* zinc-blende GaP (F-43m), interstitial B, charge +1, no free-carrier scattering, 1e20 defects/cm³: HSE06 (partly with r2SCAN force constants) + T-matrix and Boltzmann transport (remark: the same calculation in r2SCAN missed its lab check on dopants that give free carriers; the defect's scattering is probably a little low; from a small supercell, whose images affect the defect strongly) mean phonon-defect scattering rate from the force-constant change alone (0.5 THz) 0.099 ns⁻¹, mean phonon-defect scattering rate from the force-constant change alone (1 THz) 2.7 ns⁻¹, mean phonon-defect scattering rate from the force-constant change alone (1.5 THz) 110 ns⁻¹, mean phonon-defect scattering rate from the force-constant change alone (2 THz) 71 ns⁻¹, mean phonon-defect scattering rate from the force-constant change alone (3 THz) 67 ns⁻¹
* an O vacancy holding one H in amorphous In-Ga-Sn oxide (In:Ga:Sn = 1:1:1), mean over sites: HSE06 (remark: a learned potential made the glass; not checked against measurements) reaction energy per H of filling the vacancy from H2 gas (negative if favourable) (charge 0 when empty and +1 when filled, Fermi level at the conduction band minimum) -0.27 eV, reaction energy per H of filling the vacancy from H2 gas (negative if favourable) (charge +2 when empty and +1 when filled, Fermi level at the conduction band minimum) -0.13 eV
* GaN (gallium mononitride), manganese at the gallium position next to sulfur at the nitrogen position, charge 0, Cs symmetry: HSE06 at r2SCAN's lattice mean distance from S to 3 Ga neighbours (for the defect's S) 2.235 Å
* AlN (aluminium nitride), beryllium at the aluminum position next to zinc at the aluminum position, in its lowest form at each charge: r²SCAN (remark: not checked against measurements) lowest principal value of the elastic dipole (positive if it expands the crystal) (charge -1, Fermi level at the valence band top) -8.9 eV, middle principal value of the elastic dipole (positive if it expands the crystal) (charge -1, Fermi level at the valence band top) 3.8 eV, highest principal value of the elastic dipole (positive if it expands the crystal) (charge -1, Fermi level at the valence band top) 4.1 eV